First-principles data

HSE06 on r²SCAN geometries run on amorphous In-Ga-O with In:Ga = 1:5, Ga atom (neighbours O at 1.84, 1.87, 1.87, 1.87 and 2.25 Å; nearest metal Ga at 2.90 Å; 5.66 Å from the defect) at an O vacancy holding one H (charge 0; as H on metal; the missing O was bonded to 4 Ga; nearest metals Ga at 1.9 Å, Ga at 2.1 Å, Ga at 2.5 Å, Ga at 2.5 Å and Ga at 2.6 Å) (remark: not checked against measurements; a learned potential made the glass; it may ionize in a larger cell; this method's Ga and In couplings were 30 to 70% too small in two measured radicals; the isotropic part lacks core polarization; this form is never the stable one in HSE06) finished: ⁶⁹Ga Fermi-contact hyperfine constant = 108 MHz, ⁶⁹Ga hyperfine tensor principal component with the smallest absolute value = 105 MHz, ⁶⁹Ga hyperfine tensor eigenvalue of second-largest magnitude = 105 MHz, principal ⁶⁹Ga HFCC (largest in magnitude) = 115 MHz
RPBE//r²SCAN+rVV10 run on W(110) with 0.9 F per nm² on its terrace, etch step *WO + *F → WOF(g) (the W is an adatom, and takes F from the terrace), 1.13 nm² cell (remark: not checked against measurements) finished: reaction energy to the adsorbed products, before desorption = -1.03 eV, reaction energy, final state the adsorbed product in its most stable form found = -1.27 eV
rev-vdW-DF2 run on bare Ag(111), ordered monolayer of the amine C18H39N (R-NH2 → RNH2*, R = octadecyl), 5.56 molecules per nm², 2 per cell (remark: this kind of calculation missed its lab check; such changes were mostly too negative; not every molecule is bonded to the surface) finished: work function shift ΔΦ on coating = -1.88 eV
r²SCAN run on yttrium solute at the Σ3[1-10](111) symmetrical tilt grain boundary in body-centered cubic molybdenum, preferred segregation site, areal solute density 1/0.69 nm⁻² finished: minimum Y-Mo distance from the solute = 2.76 Å, Bader charge of the yttrium solute = 1.37 e, V_Vor(Y solute) = 19.3 Å3
DD-RSH-CAM run on cubic scandium(III) oxide (Ia-3), K substituting for Sc, at the 8a Wyckoff position with 6 O nearest neighbours, average distance 2.12 Å (remark: a charge may not be stable; the host's gap may be too wide) finished: (−/2−) CTL above the VBM = 2.18 eV, (−/2−) CTL below the CBM = 5.10 eV
HSE06 on r²SCAN geometries run on non-crystalline In–Ga–Zn oxide with [In]:[Ga]:[Zn] = 2:3:1, In atom (bonded to 6 O at 2.16 to 2.28 Å), non-defective cell, melt-quench realization 3 (remark: such values missed their lab check, which had only other elements; a learned potential made the glass; the sign means little, as η is near 1) finished: indium-115 quadrupolar coupling C_Q = 163 MHz
HSE06 run on single H substituting for one O in amorphous In–Ta oxide of composition In:Ta = 5:1 (remark: a learned potential made the glass; not checked against measurements; leaves out levels buried in the valence band) finished: standard deviation over sites of the occupied Kohn-Sham defect level, charge -1 = 0.20 eV
r²SCAN+rVV10 run on vitreous TeO₂, reaction Te-O + NH3 → Te-NH2 + H-O of one molecule with one Te-O bond, in the final state of the reaction at Te in 4-fold O coordination, cleaving a typical 1.99 Å bond to O that linked 2 Te at an angle of 126° (remark: a learned potential made the glass; other bonds change too) finished: Te···O separation of the attacked centre and the leaving atom = 3.46 Å, internuclear distance r between the attacked tellurium and the nitrogen of the attacking molecule = 1.99 Å, separation of the migrating hydrogen from the molecule-derived nitrogen = 2.63 Å, O···H distance (leaving atom to transferred atom) = 1.00 Å
ωB97M-V/C-PCM//B3LYP-D4 run on the aqueous reaction Cl2 + Si2H6 → SiH3Cl + SiH3Cl, undissociated molecules at 1 mol/L in pure water, no explicit solvent (remark: checked against only a few measurements) finished: Gibbs free energy of reaction at 25 °C = -358.4 kJ mol⁻¹
HISS run on interstitial H in amorphous In-Sb oxide (In:Sb = 5:1), mean over sites (remark: a learned potential made the glass; not checked against measurements; only 4 of 12 sites gave a value; a larger cell would probably lower r2SCAN's barrier at most sites) finished: lowest single-hop barrier from metal-bound H to hydroxyl, charge state -1 = 0.92 eV
r²SCAN on HSE06 geometries run on monoclinic hafnium dioxide, O–Zr defect pair (Oᵢ–Zr(Hf)), charge +1, spin 1/2, about C1 symmetry, nucleus: Hf with 8 O at 2.06 to 2.58 Å, 2.58 Å from the atom with the most spin (remark: this charge is never the stable one; the isotropic part lacks core polarization) finished: ¹⁷⁷Hf Fermi contact hyperfine interaction = -4.46 MHz, axial part (A∥ − A_iso)/2 of the ¹⁷⁷Hf hyperfine tensor = -0.19 MHz
transition-state theory on HSE06-D3(BJ)//r²SCAN+rVV10 run on dimerized Si₀.₅Ge₀.₅(100)-(2×1) with all dimer atoms singly capped by chlorine, etch step (*Si)2SiCl2 + HCl(g) → (*Si)SiCl3 + *SiH (HCl breaking the Si-Si back bond; once the site has reacted with 1 HCl), target Si starting with two Si–Cl bonds (2.06, 2.07 Å) and two Si–Si bonds (2.36, 2.38 Å), 2.38 Å bond severed, in-plane cell area 1.22 nm² (remark: r2SCAN+rVV10 missed its lab check on barriers; includes the strain of a crowded layer; one random arrangement of the alloy; other bonds change too) finished: log10 of the forward rate per vacant site (s⁻¹) from the gas at a reactant partial pressure of 1 Torr and 25 °C = -25.0, log10 of the forward rate per vacant site (s⁻¹) from the gas at a reactant partial pressure of 1 Torr and 250 °C = -13.3, log10 of the forward rate per vacant site (s⁻¹) from the gas at a reactant partial pressure of 1 Torr and 600 °C = -6.9, log10 of the rate constant in s⁻¹ for reaction from the adsorbed state at 25 °C = -19.6, log10 of the rate constant in s⁻¹ for reaction from the adsorbed state at 250 °C = -6.9
r²SCAN run on polar Pca2₁ phase of ZrO₂ with 3.12 cat.% Be and compensating vacancies on 1.56% of O sites, (111) film, εxx = εyy = -2%, single SQS cell (Zr₃₁BeO₆₃), lowest unconstrained switching pathway found, 32 f.u. switched (remark: not checked against measurements; the path passes a structure below both polar states) finished: barrier height for polarization switching = 17.3 meV per formula unit
r²SCAN+rVV10 on rev-vdW-DF2 geometries run on bare tetragonal SrTiO3(001), TiO2-ended, ordered monolayer of the phosphonic acid C6H7O3P (R-PO(OH)2 → RPO3H* + H*, R = phenyl, H* on a surface anion), molecules packed at 2.2 per nm², 2 to a cell (remark: this kind of calculation missed its lab check; such changes were mostly too negative) finished: coating-induced vacuum level shift without band bending = -0.76 eV
r²SCAN+rVV10 run on TMS-functionalized α-cristobalite SiO₂(101) with 2.4 O-TMS and 2.4 OH per nm², C atom (in a molecule with no bond to the surface; bonded to 3 H and O; one of 3 alike) of intact adsorbed Si(nPr)(OMe)3, coverage = 0.61/nm2 (remark: one of several forms of this termination) finished: internuclear distance of the carbon-hydrogen bond = 1.09 Å, internuclear distance of the carbon-oxygen bond = 1.43 Å, z coordinate relative to the highest non-hydrogen atom of the slab without adsorbate = -1.5 Å
r²SCAN-D4//ωB97X-D3(BJ) run on the gas-phase protolysis PtF6 + CH3CH2OH → Pt(CH3CH2O)F5 + HF (remark: the same calculation in ωB97M-V missed its lab check on activation energies; strong spin-orbit coupling is left out) finished: enthalpy of the transition state at 298 K relative to the separated reactants for step 1 of 2 on the triplet pathway = -13.3 kJ mol⁻¹